| compound | system | theory | remark | result |
|---|---|---|---|---|
| a free-standing (011) film of 8 cation layers cut from monoclinic (P21/c) HfO2 | with 5 H2O taken up on each face per 37 Å² cell | r2SCAN+rVV10 | not checked against measurements; some molecules are loosely bound and turn easily; sensitive to the arrangement of H; the k-mesh can miss a band edge | VBM depth below the mean vacuum level of the two faces 5.48 eV; χ (mean of both faces) 0.80 eV; calculated band-gap energy (counting any surface states) 4.68 eV |
| unsupported 8-cation-layer Hf$_{0.5}$Zr$_{0.5}$O$_{2}$ (110) slab cleaved from the tetragonal P42/nmc phase | Miller indices referred to a 3.6 × 3.6 × 5.2 Å cell, alternating Hf and Zr planes, 2 H$_{2}$O adsorbed per 26 Å² cell on each surface | r2SCAN+rVV10 | not checked against measurements; it may have no barrier to the lower form; sensitive to the arrangement of H; only metastable; the k-mesh can miss a band edge | VBM depth below the mean vacuum level of the two faces 5.94 eV; χ (mean of both faces) 1.12 eV; calculated band-gap energy (counting any surface states) 4.82 eV |
| freestanding (011)-oriented ZrO$_{2}$ thin film 8 cation layers thick, cut from the ferroelectric orthorhombic Pca2_1 phase | polar axis along c, 4 H$_{2}$O adsorbed on each surface and 1 H⁺ transferred from the positive to the negative surface per 38 Å² cell | one-shot HSE06 on r2SCAN+rVV10 orbitals and geometries | this method missed its lab check; some molecules are loosely bound and turn easily; sensitive to the arrangement of H; the k-mesh can miss a band edge | bulk-based ionization potential (IP) of the positive polar face 7.80 eV; IP (bulk VBM, P⁻ surface) 6.86 eV |